crystal	case	method	remark	result
hydrolytic cleavage of the gallium–nitrogen bond of the GaN model compound Ga(OH)2(H2O)-NHGa(OH)2(H2O) by H3O⁺ in aqueous acid	microsolvated by 3 additional H2O, c(etchant) = 1 mol/L, bond hydrolysis	ωB97M-V/C-PCM//B3LYP-D4	this method missed its lab check; includes the metal's uptake of water; the metal may hold too few waters; forms with a further bridge, which can be much lower, were left out	G(reactant complex) − G(separated reactants) at 25 °C -23.4 kJ/mol; activation free energy ΔG‡ for breaking the Ga-N bond at 25 °C (referenced to infinitely separated reactants) 33.8 kJ/mol; G(product complex) − G(separated reactants) at 25 °C -51.0 kJ/mol
aqueous oxidation of the Si-Si bond of Si(OSiH3)2(SiH3)-SiH3 (a cluster model of silicon under its native oxide) by HO2⁻	stepwise oxidation mechanism, 3 additional explicit waters, etchant concentration 1 mol/L	r2SCAN-D4/SMD//B3LYP-D4	this method missed its lab check	G(reactant complex) − G(separated reactants) at 25 °C 18.2 kJ/mol; free energy of the adduct intermediate relative to the isolated reactants at 25 °C -10.3 kJ/mol; G(TS2) − G(separated reactants) at 25 °C (TS2: Si–O formation, Si–Si and O–O cleavage) -18.8 kJ/mol; G(product complex) − G(separated reactants) at 25 °C -548.9 kJ/mol
Si(OH)F-Si bond cleavage on model Si(100) (edge of a Si10 cage, H caps, etchant: F⁻, solvent: water)	3 additional explicit water molecules, 1 M etchant, associative mechanism	ωB97M-V/C-PCM//B3LYP-D4	this method missed its lab check	G(reactant complex) − G(separated reactants) at 25 °C 16.5 kJ/mol; Gibbs energy change from the separated reactants to the first intermediate (adduct) at 25 °C -2.5 kJ/mol; relative Gibbs energy ΔG of INT2 (bond cleaved, incoming group bound to the central atom, 25 °C, separated reactants as zero) 6.3 kJ/mol; free energy of the H-transfer transition state TS3 relative to the isolated reactants at 25 °C 14.4 kJ/mol; G(product complex) − G(separated reactants) at 25 °C -105.5 kJ/mol
Ge-H scission by HF (aq., Ge(SiH3)3-H cluster for SiGe)	extra explicit H2O: 3, etchant: 1 mol/L, pathway: direct, no adduct	ωB97M-V/SMD//B3LYP-D4	this method missed its lab check	G(reactant complex) − G(separated reactants) at 25 °C 32.1 kJ/mol; ΔG‡ vs. separated reactants (Ge–F formation, Ge–H cleavage, H transfer, 25 °C) 149.2 kJ/mol; G(product complex) − G(separated reactants) at 25 °C 25.2 kJ/mol
reaction of H3PO4(aq) with the low-k SiOCH model cluster Si(CH3)(OH)2-OSiH3 that cleaves the Si–O bond	3 additional explicit water molecules, 1 M etchant, associative mechanism	DLPNO-CCSD(T)/CBS//B3LYP-D4 plus ωB97M-V/SMD solvation	this method missed its lab check	G(reactant complex) − G(separated reactants) at 25 °C 29.6 kJ/mol; G_rel of the 1st TS (forming Si–O bond, 25 °C, zero at separated reactants) 84.5 kJ/mol; free energy of the adduct intermediate relative to the isolated reactants at 25 °C 79.9 kJ/mol; free energy of the second transition state (Si–O bond breaking and hydrogen transfer) with respect to the isolated reactants at 25 °C 96.3 kJ/mol; G(product complex) − G(separated reactants) at 25 °C 29.8 kJ/mol
aqueous-phase scission of the titanium–oxygen bond in Ti(OH)3-OTi(OH)3 (a molecular model for TiO2) by HF	3 additional explicit H₂O, etchant at 1 mol L⁻¹, path starting with binding of the new group at the metal center	ωB97M-V/C-PCM//B3LYP-D4	this method missed its lab check; includes the metal's uptake of water; the metal may hold too few waters; forms with a further bridge, which can be much lower, were left out	G(reactant complex) − G(separated reactants) at 25 °C 30.6 kJ/mol; G(first intermediate) − G(separated reactants) at 25 °C (intermediate with the bond intact and a new non-water group on the metal) -26.7 kJ/mol; free energy at 25 °C of the second activated complex (3 hydrogen transfers) relative to the sum of the individual reactant free energies 32.7 kJ/mol; relative free energy of the bond-intact second intermediate bearing a new non-aqua ligand on the metal (25 °C, sum of isolated reactants set to zero) 10.4 kJ/mol; free energy of the third transition state (Ti-O bond breaking) with respect to the isolated reactants at 25 °C 16.3 kJ/mol; G(product complex) − G(separated reactants) at 25 °C 6.4 kJ/mol
aqueous oxidation of the Si-Si bond of Si(SiH3)2(OH)-SiH3 (a cluster model of silicon) by H2O2 with F⁻	extra explicit H2O: 3, etchant: 1 M and preassociated, oxidation: multistep	PBE0-D3(BJ)/SMD//B3LYP-D4	this method missed its lab check	G(reactant complex) − G(separated reactants) at 25 °C 4.6 kJ/mol; G_rel of the Si–O bond-forming, H-transfer transition state TS1 (25 °C, zero at separated reactants) 58.2 kJ/mol; ΔG (separated reactants → intermediate, bond uncleaved, T = 25 °C) 56.1 kJ/mol; Gibbs free energy of TS2 (Si–O formation, Si–Si and O–O cleavage, H transfer) relative to the separated reactants at 25 °C 70.9 kJ/mol; G(product complex) − G(separated reactants) at 25 °C -476.9 kJ/mol
Si–O bond-breaking reaction of the SiO2 model cluster Si(OH)3-OSiH3 with HF and HCl in water	associative reaction path, 1 M etchant as a preformed complex, 3 added explicit waters	r2SCAN-D4/SMD//B3LYP-D4	this method missed its lab check	G(reactant complex) − G(separated reactants) at 25 °C 8.0 kJ/mol; G_rel of the Si–F bond-forming, H-transfer transition state TS1 (25 °C, zero at separated reactants) 54.0 kJ/mol; Gibbs energy change from the separated reactants to the first intermediate (adduct) at 25 °C 30.9 kJ/mol; free energy of the hydrogen-transfer transition state TS2 with respect to the isolated reactants at 25 °C 37.3 kJ/mol; ΔG of the second intermediate vs. separated reactants (adduct, 25 °C) 32.8 kJ/mol; G(product complex) − G(separated reactants) at 25 °C 3.8 kJ/mol
aqueous-phase Sn–O bond scission via O-attack of NH2OH on the SnO2 model cluster Sn(OH)3-OSn(OH)3	3 additional explicit H₂O, etchant at 1 mol L⁻¹, path starting with binding of the new group at the metal center	PBE0-D3(BJ)/SMD//B3LYP-D4	this method missed its lab check; includes the metal's uptake of water; the metal may hold too few waters; forms with a further bridge, which can be much lower, were left out	G(reactant complex) − G(separated reactants) at 25 °C -73.3 kJ/mol; G_rel of the 1st TS (forming Sn–O bond, 25 °C, zero at separated reactants) -44.5 kJ/mol; G(first intermediate) − G(separated reactants) at 25 °C (intermediate with the bond intact and a new non-water group on the metal) -53.8 kJ/mol; free energy at 25 °C of the second activated complex (2 hydrogen transfers) relative to the sum of the individual reactant free energies -55.4 kJ/mol; relative free energy of the bond-intact second intermediate bearing a new non-aqua ligand on the metal (25 °C, sum of isolated reactants set to zero) -84.0 kJ/mol; G_rel of the 3rd TS (2 H transfers, T = 25 °C, separated reactants as reference) -38.7 kJ/mol
aqueous cleavage of the B-O bond of B(OH)2-OSi(OH)3 (a cluster model of borosilicate glass) by water (helped by acetic acid)	3 additional explicit water molecules, 1 M etchant, associative mechanism	PBE0-D3(BJ)/SMD//B3LYP-D4	this method missed its lab check	G(reactant complex) − G(separated reactants) at 25 °C 3.3 kJ/mol; G_rel of the 1st TS (forming B–O bond, 25 °C, zero at separated reactants) 41.4 kJ/mol; Gibbs energy change from the separated reactants to the first intermediate (adduct) at 25 °C 23.5 kJ/mol; ΔG of the second intermediate vs. separated reactants (adduct, 25 °C) 41.5 kJ/mol; free energy of the third transition state (B-O bond breaking) with respect to the isolated reactants at 25 °C 43.6 kJ/mol; G(product complex) − G(separated reactants) at 25 °C 6.8 kJ/mol
the aqueous oxidation of the Si-Si bond of Si(OH)-Si at a corner of a ten-atom cage cut from silicon and capped with H, as on a (111) face (a cluster model of silicon) by H2O2	3 further explicit waters, etchant at 1 mol/L, multistep oxidation	LC-ωPBE-D3(BJ)/SMD//B3LYP-D4	this method missed its lab check	G(reactant complex) − G(separated reactants) at 25 °C 15.8 kJ/mol; Gibbs energy change from the separated reactants to the first intermediate (adduct) at 25 °C 89.8 kJ/mol; free energy of the hydrogen-transfer transition state TS2 with respect to the isolated reactants at 25 °C 100.0 kJ/mol; ΔG of the second intermediate vs. separated reactants (adduct, 25 °C) 84.5 kJ/mol; Gibbs energy of the third transition state relative to the separated reactants (Si-O forms, Si-Si breaks, O-O breaks and 2 H transfers, 25 °C) 111.9 kJ/mol; G(product complex) − G(separated reactants) at 25 °C -474.3 kJ/mol
aqueous-phase Si–N bond breaking by HF in silicon nitride modeled by the Si(NH2)2F-NHSiH3 cluster	no further explicit waters, etchant at 1 mol/L, associative path	DLPNO-CCSD(T)/CBS//B3LYP-D4 plus ωB97M-V/SMD solvation	this method missed its lab check	G(reactant complex) − G(separated reactants) at 25 °C -3.3 kJ/mol; G_rel of the Si–F bond-forming, H-transfer transition state TS1 (25 °C, zero at separated reactants) 58.6 kJ/mol; free energy of the adduct intermediate relative to the isolated reactants at 25 °C -38.5 kJ/mol; ΔG(isolated reactants → transition state 2) for cleavage of the Si–N bond at 25 °C -37.2 kJ/mol; G(product complex) − G(separated reactants) at 25 °C -47.1 kJ/mol
the aqueous cleavage of the Si-H bond of Si(OSiH3)2(SiH3)-H (a cluster model of silicon's native oxide) by F⁻	3 further explicit waters, etchant at 1 mol/L, associative path	LC-ωPBE-D3(BJ)/SMD//B3LYP-D4	this method missed its lab check	G(reactant complex) − G(separated reactants) at 25 °C 29.5 kJ/mol; free energy of the adduct intermediate relative to the isolated reactants at 25 °C 30.2 kJ/mol; Gibbs free energy of TS2 (Si–H bond cleavage with H transfer) relative to the separated reactants at 25 °C 77.0 kJ/mol; G(product complex) − G(separated reactants) at 25 °C -51.2 kJ/mol
Ge(OH)3-NH2 + HF reaction in water (Ge–N cleavage, cluster model of an oxidized Ge nitride surface)	3 additional explicit water molecules, 1 M etchant, associative mechanism	LC-ωPBE-D3(BJ)/SMD//B3LYP-D4	this method missed its lab check	G(reactant complex) − G(separated reactants) at 25 °C 0.5 kJ/mol; G_rel of the 1st TS (forming Ge–F bond, 25 °C, zero at separated reactants) 14.1 kJ/mol; free energy of the adduct intermediate relative to the isolated reactants at 25 °C -38.7 kJ/mol; G(product complex) − G(separated reactants) at 25 °C -41.2 kJ/mol
aqueous oxidation of the Si-C bond of Si(OH)3-CH2SiH3 (a cluster model of SiC or SiCO) by H2O2	stepwise oxidation mechanism, 3 additional explicit waters, etchant concentration 1 mol/L	ωB97M-V/SMD//B3LYP-D4	this method missed its lab check	G(reactant complex) − G(separated reactants) at 25 °C 17.3 kJ/mol; free energy of the adduct intermediate relative to the isolated reactants at 25 °C 100.6 kJ/mol; Gibbs energy of the second transition state relative to the separated reactants (C-O forms, Si-C breaks, O-O breaks and H transfer, 25 °C) 164.3 kJ/mol; G(product complex) − G(separated reactants) at 25 °C -295.5 kJ/mol
aqueous-phase scission of the silicon–oxygen bond in Si(OSiH3)F2-OSiH3 (a molecular model for SiO2) by NH3	3 additional explicit water molecules, 1 M etchant, associative mechanism	ωB97M-V/SMD//B3LYP-D4	this method missed its lab check	G(reactant complex) − G(separated reactants) at 25 °C 32.6 kJ/mol; G_rel of the 1st TS (forming Si–N bond, 25 °C, zero at separated reactants) 45.3 kJ/mol; Gibbs energy change from the separated reactants to the first intermediate (adduct) at 25 °C 14.1 kJ/mol; ΔG of TS2 vs. separated reactants (Si–O formation, 25 °C) 37.6 kJ/mol; ΔG of the second intermediate vs. separated reactants (adduct, 25 °C) 19.3 kJ/mol; G_rel of the 3rd TS (3 H transfers, T = 25 °C, separated reactants as reference) 49.2 kJ/mol